According to GFN1-xTB (tight binding), orthorhombic Pb₃SeTe₂ (No. 65) (under an applied pressure of 4 GPa) has a mean atomic volume of 23.7 Å3/atom.
According to rev-vdW-DF2, monoclinic ZrMo₂S₈ (No. 12) has an E_f of -0.65 eV atom⁻¹.
At the GGA-PBEsol level, hexagonal Ni₈CuAu₃ (No. 187) (under an applied pressure of 1.5 GPa) shows a DOS within ~0.4 eV of EF of 1.720 states/eV per atom and a largest on-site spin moment of 0.426 μ_B.
According to vdW-DF3-opt2, Mg4PtRh (Cmmm) has a mean atomic volume of 17.3 Å3/atom.
According to GGA-PBEsol, orthorhombic Cu₃InO₆ (No. 65) has a lattice parameter a of 6.816 Å, a lattice constant b of 9.602 Å, a c-axis length of 3.173 Å, a calculated density of 6.420 g cm⁻³ and a mean nearest-neighbour (NN) spacing of 1.899 Å.
According to PET-OMat-S (machine-learned potential), trigonal ordered Cd₀.₇₅Zn₀.₂₅Se₀.₂₅Te₀.₇₅ (No. 156) (remark: without LO-TO splitting) has a highest Γ-point phonon frequency of 180 cm⁻¹.
At the HSE level, NaCuCdS2 (P3m1) (at 4.5 GPa) shows a (V − V0)/V0 of -7.954 %.
According to SevenNet-0 (machine-learned potential), hexagonal TiW₂ (No. 194) has an elastic stiffness coefficient c44 of 32.18 GPa, a ν (Hill average) of 0.400, a longitudinal sound speed in the polycrystalline material of 4.299 km/s, a transverse acoustic velocity vT in polycrystalline form of 1.756 km/s and a Debye temperature derived from elastic moduli of 228.2 K.